DFT results

gas-phase reaction RhI3 → RhI2 + I by PBE0-D3(BJ) → reactant Rh-I distance to the leaving group 2.460 angstrom, total Wiberg-Mayer bond order to the leaving ligand 0.93, compliance-based force constant of the bond that breaks 204 N/m, Bader charge of the leaving ligand in the reactant -0.08 e, D$_e$ (frozen fragment geometries) 237 kJ mol⁻¹